Computed values

At the r2SCAN meta-GGA level, a (100)-oriented TaBa2S2Se2 surface [I4/mmm, #139] (9.5 Å thick) shows a surface energy γ of 0.54 J m-2.
At the r2SCAN meta-GGA level, a (11-20)-oriented InCu2LaO4 surface [P-3m1, #164] (9.0 Å thick) shows a surface energy γ of 0.62 J m-2.
At the mBEEF level, a (100)-oriented Rb2PBr5 surface [I4mm, #107] (7.7 Å thick) (remark: doubtful: it includes the strain energy of another functional's geometry) shows a surface energy γ of 0.09 J m-2.
At the MACE-MPA-0 (machine-learned potential) level, a (110)-oriented InZnLaMg surface [F-43m, #216] (5.1 Å thick) shows a surface energy γ of 0.65 J m-2.
At the BEEF-vdW level, a (10-10)-oriented Pt5Mo surface [P-62m, #189] (16.6 Å thick) (remark: doubtful: it includes the strain energy of another functional's geometry) shows a surface energy γ of 1.88 J m-2.
At the EAM (force field) level, the (100) facet of Fe3Al (triiron aluminide) [I4/mmm, #139] (6.0 Å thick) shows a surface energy γ of 1.48 J m-2.
According to HSE12s, the (100) surface of Pt4Pd3Sb [I4/mmm] (4.0 Å film) (remark: doubtful: it includes the strain energy of another functional's geometry) has a surface energy γ of 1.55 J m-2.
At the r2SCAN meta-GGA level, a (110)-oriented half-Heusler BiNiSc surface (8.7 Å thick) shows a surface energy γ of 1.28 J m-2.
According to r2SCAN meta-GGA, the (110) surface of CeAgCd2 [Fm-3m] (5.0 Å film) (remark: doubtful: it includes the strain energy of another functional's geometry) has a surface energy γ of 0.79 J m-2.
At the GGA-PBEsol level, a (110)-oriented Ag2ZrHf surface [P4mm, #99] (9.7 Å thick) shows a surface energy γ of 1.72 J m-2.
At the SevenNet-0 (machine-learned potential) level, a (11-20)-oriented Ga4CoRh2La surface [R-3m, #166] (6.2 Å thick) shows a surface energy γ of 1.17 J m-2.
At the EAM (force field) level, a (110)-oriented Cu6Ag surface [Immm, #71] (4.2 Å thick) shows a surface energy γ of 1.38 J m-2.